Calculated properties

| Formula | Space group | Case | Theory | Result |
|---|---|---|---|---|
| Li$_{4}$Ni$_{3}$FeO$_{8}$ | C2/m, #12 | - | DFT (r2SCAN) | ΔE$_{f}$ -1.62 eV/atom |
| Li$_{2}$NiCu$_{5}$ | F222, #22 | - | DFT (r2SCAN) | net magnetization 0.00 Bohr magnetons per atom |
| Li$_{5}$GdAg$_{4}$ | C2/m, #12 | - | DFT (r2SCAN) | density 5.76 g/cm^3; signed distance to the hull of all other phases (positive above) 35 meV atom⁻¹; crystal binding energy relative to isolated atoms 2.48 eV/atom; density of states at the Fermi level 0.39 per eV per atom |
| TiFeCoSi | F$\bar{4}$3m, #216 | - | DFT-PBE | atomic volume 11.7 Å³ per atom |
| InCrO$_{3}$ | R3c, #161 | start: HSE06 | spin-polarised G0W0 from HSE06 (with PBE+U's spin-orbit coupling added) | E$_{g}$ (HSE06+G0W0+SOC) 3.81 eV; exchange splitting of the conduction band minimum from G0W0 on top of HSE06 including spin-orbit coupling 0.08 eV; E(lowest empty d) − E$_{CBM}$ (G₀W₀/HSE06 + SOC) 0.90 eV |
| CsFeS$_{2}$ | Immm, #71 | - | a test of r2SCAN's magnetic order (no splitting calculated) | mean AM spin splitting at the HSE06 level 0.000 eV |
| NaCa$_{2}$AuO$_{4}$ | P4/m, #83 | - | DFT (r2SCAN) | ΔE$_{f}$ -1.98 eV/atom |
| BaBi3 | Pm-3m | - | r2SCAN+rVV10 | net magnetization 0.00 Bohr magnetons per atom |
| Pb$_{2}$GaTaO$_{6}$ | Fm$\bar{3}$m, #225 | - | DFT (r2SCAN) | r2SCAN electronic dielectric constant 6.00 |
| Rb$_{2}$NiPdF$_{6}$ | P4/mmm, #123 | - | hybrid DFT (HSE06) | net magnetization 0.00 Bohr magnetons per atom |
| Zr2Co2Pb | Cmmm | - | DFT (r2SCAN) | density 9.22 g/cm^3; signed distance to the hull of all other phases (positive above) 36 meV atom⁻¹; crystal binding energy relative to isolated atoms 4.99 eV/atom; density of states at the Fermi level 0.65 per eV per atom |
| rhenium trioxide (ReO$_{3}$) | P4$_{2}$/mnm, #136 | - | DFT-PBE | computed E$_{g}$^dir 1.69 eV |